Calculated properties

Y₃CoGe₇ (yttrium cobalt germanide) (Amm2) by r²SCAN → mean atomic volume 19 Å^3/atom